vacuum-separated Hf0.5Zr0.5O2 (112) slab containing 12 cation planes and constructed from the tetragonal structure (space group P42/nmc), indexed on a 3.6 × 3.6 × 5.2 Å cell, Hf and Zr in alternate planes, bare
functional: one-shot HSE06 on r2SCAN+rVV10 orbitals and geometries
remark: this method missed its lab check; it may have no barrier to the lower form; only metastable; the k-mesh can miss a band edge
bulk-referenced ionization potential (average of the two surfaces): 7.96 eV

isolated slab with 6 metal-atom layers built from bulk antipolar Pbca ZrO2 in the (001) orientation, indexed on a 10.1 × 5.3 × 5.1 Å cell, at -1.5% biaxial strain, bare
functional: r2SCAN+rVV10
remark: the same calculation in HSE06 missed its lab check; the k-mesh can miss a band edge
bulk-referenced ionization potential (average of the two surfaces): 7.16 eV

freestanding HfO2 membrane with (001) faces and 6 cation layers, derived from the monoclinic P21/c polymorph, with 1 × (3 O replaced by 2 N) on each face per 26 Å² cell
functional: one-shot HSE06 on r2SCAN+rVV10 orbitals and geometries
remark: this method missed its lab check; the k-mesh can miss a band edge
bulk-referenced ionization potential (average of the two surfaces): 8.83 eV